Simulation summary

We ran r²SCAN on Y2Co2In3 in C2/m and found that its magnetic moment is 0.00 μB/atom.
When Zn3Ga2Cr12Se24 in I-4m2 is calculated with r²SCAN, the magnetic moment is 0.88 μB/atom.
When Y3Rh in Cmcm is calculated with r²SCAN, the magnetic moment is 0.18 μB/atom.
We ran r2SCAN+U on NbVO4 in I41/a and found that its magnetic moment is 0.33 μB/atom.
When YMn6As4 in P-6m2 is calculated with r²SCAN, the magnetic moment is 0.07 μB/atom.
We ran r²SCAN on HfTiAu6 in C2/m and found that its magnetic moment is 0.00 μB/atom.
We ran r²SCAN on U4FeGa12 in Im-3m and found that its magnetic moment is 0.00 μB/atom.
We ran r²SCAN on FeSn2 in Fddd and found that its magnetic moment is 0.77 μB/atom.
When LaVO3 (lanthanum vanadite) in Imma is calculated with r2SCAN+U, the magnetic moment is 0.00 μB/atom.
We ran r²SCAN on KCr3Te3 in P63/m and found that its magnetic moment is 0.00 μB/atom.
When Sc4ZrPd5 in P4/mmm is calculated with r²SCAN, the magnetic moment is 0.07 μB/atom.
When Li3PaI7 in Cm is calculated with r2SCAN+rVV10, the magnetic moment is 0.00 μB/atom.
When Sr4CoO6 in R-3c is calculated with r2SCAN+U, the magnetic moment is 0.09 μB/atom.
When HfMn4Al8 in I4/mmm is calculated with r²SCAN, the magnetic moment is 0.73 μB/atom.
We ran r²SCAN on MnTa3S6 in P6322 and found that its magnetic moment is 0.44 μB/atom.
When Y4Bi2N in I4/mmm is calculated with r2SCAN+rVV10, the magnetic moment is 0.21 μB/atom.